With HSE06, we obtain for an arsenic–scandium defect pair (As_Si–Sc_Si) in 4H-SiC (4H polytype, charge +1, spin 1/2, on the hexagonal site of Si and the quasi-cubic site of Si, about Cs symmetry, nucleus: C with 4 Si at 1.90 to 1.94 Å and 1 Sc at 2.89 Å, 3.18 Å from the atom with the most spin) a smallest-magnitude principal value of the ¹³C hyperfine tensor of 1.13 MHz, a ¹³C hyperfine principal value A_2 (intermediate in magnitude) of 1.53 MHz, a principal ¹³C hyperfine coupling constant of largest magnitude of 10.9 MHz and a core spin-polarisation contribution to the ¹³C Fermi contact term of -3.37 MHz.
With LAK on r2SCAN geometries, we obtain for a Zn atom (bonded to 3 O; 2.93 Å from the defect) at interstitial H (charge +1; as a hydroxyl; nearest metals Ga at 2.3 Å, Ga at 2.5 Å, Ga at 2.5 Å, Ga at 2.7 Å and Zn at 2.8 Å) in amorphous gallium zinc oxide with an atomic Ga:Zn ratio of 2:1 (remark: such values missed their lab check; a learned potential made the glass; includes a lasting rearrangement of the glass; the sign means little, as η is near 1) a ⁶⁷Zn quadrupolar coupling constant C_Q of 43.0 MHz.